| crystal | system | functional | remark | log10 of the uptake rate ratio of Cu(111) to Ta2O5 at 150 °C | log10 of the uptake rate ratio of Cu(111) to Ta2O5 at 250 °C | log10 of the uptake rate ratio of Cu(111) to Ta2O5 at 350 °C |
|---|---|---|---|---|---|---|
| clean Cu(111) compared with amorphous Ta2O5 with an OH density of 4.7 nm⁻² | initial uptake of tetrakis(ethylmethylamido)hafnium with no inhibitor, precursor partial pressure 10 Pa | transition-state theory on rev-vdW-DF2//r²SCAN+rVV10 (no better than guessing on published processes) | this method missed its lab check on sticking probabilities; first steps on ideal surfaces, not a film's selectivity; one patch of a glass that a learned potential made; the slab has a lower form; this approach missed its lab check on selectivity; uptake on Cu(111) may be too high; uptake on Ta2O5 may be too high | 0.0 | -0.4 | -1.5 |